Calculated properties

[r2SCAN] Nb₂N₃ (Pnma, orthorhombic), dilute solid solution of platinum: enthalpy of solution of Pt substituting for Nb = 3.41 eV, Nb-site substitutional solution enthalpy of Pt at solute saturation = 3.54 eV, volume change per Pt atom substituting for Nb = 4.0 Å3